DFT results

AM05 gives LaScO3 (P3m1) an electron effective mass of 1.04 m_e.
PBEsol gives ordered Cd₀.₅Zn₀.₅Se (No. 156) (pressure: 6 GPa) an electron effective mass of 0.09 m_e.
PBE gives ordered CdS₀.₇₅Te₀.₂₅ (No. 38) (+3% equibiaxial strain in (010)) an electron effective mass of 0.08 m_e.
LDA gives CaCl₂ (No. 166) an electron effective mass of 0.89 m_e.